Calculated properties

With RPBE ΔSCF on r2SCAN+rVV10 geometries, we obtain for a surface Ni atom (bonded to 5 Si, and to Ta of the adsorbate; level with the adsorbate-free surface's top heavy atom) beside intact adsorbed TaCl5 on clean NiSi(010) (Pnma setting, b the shortest axis) (adsorption density 0.89 nm⁻²) (remark: its lab check passed, but had no case like this; the thin slab distorts; the surface is metastable, as it has a lower form; at best metastable, as a reacted form is lower) a Ni 2p3/2 relative binding energy (substrate line set to zero) of -0.15 eV.